DFT results

At the DFT-PBEsol level, Tl2AsBi [I-42d] (ε_biax = -2.4% in the (110) plane) shows a density of states N(E) averaged over approximately E_F ± 0.2 eV of 0.166 states/eV per atom, a strain energy of 7.370 meV atom⁻¹ and a mean biaxial stress (tension positive) of -1.412 GPa. According to optB86b-vdW, Ni2Pt5Co2Fe [P2/m] has a density of states N(E) averaged over approximately E_F ± 0.2 eV of 1.094 states/eV per atom, a spin polarization around the Fermi energy of -53.55 % and a largest atomic spin magnetic moment of 2.891 Bohr magnetons. At the DFT-PBEsol level, Au3AgNb6 [Amm2] shows a density of states N(E) averaged over approximately E_F ± 0.2 eV of 0.719 states/eV per atom, a G_VRH of 66.85 GPa, a VRH Young's modulus of 179.3 GPa, a Voigt-Reuss-Hill Poisson ratio ν_VRH of 0.341, an isotropic aggregate V_P of 4.785 km s⁻¹ and a transverse acoustic velocity v_T in polycrystalline form of 2.350 km s⁻¹. At the LAK level, NaCl-type cadmium telluride (ε_biax = -0.75% in the (111) plane) shows a density of states N(E) averaged over approximately E_F ± 0.2 eV of 0.427 states/eV per atom, an average Fermi velocity of 4.489 10⁵ m/s, a strain energy of 0.797 meV atom⁻¹ and a mean biaxial stress (tension positive) of -0.557 GPa.